Crystal  Space group  System  Method  Remark  Result
Zr2Ti3C5  R-3m  neutral O interstitial, 40-atom cell, from the pure elements  MACE-MPA-0 (machine-learned potential)  -  E_form 0.42 eV
Fe3Co2  I4/mmm  (001) surface, 7.0 Å slab  EAM (force field)  -  surface energy σ 1.81 J/m^2
AgNi2AsO6  R3  Zn substituting for Ag, 1 in 4  AM05  doubtful: it includes the strain energy of another functional's geometry  substitution energy -3.01 eV
Ta3Mo  Imma  -  DFT-r2SCAN  -  computed band gap 0.00 eV